## AlO3Pb in R3
DFT-HSE06 results
theoretical least direct gap: 1.82 eV

## MgHg3Se4 in P-43m
DFT-HSE06 results
theoretical least direct gap: 0.76 eV

## AlLiO4Si in Pna21
DFT-HSE06 results
theoretical least direct gap: 7.11 eV
density: 2.57 g/cm³
energy above competing phases: 32 meV/atom
experiment: AlLiO4Si (α-eucryptite): density = 2.67 g/cm³

## HfMgRb2S4 in C2
DFT-HSE06 results
theoretical least direct gap: 4.14 eV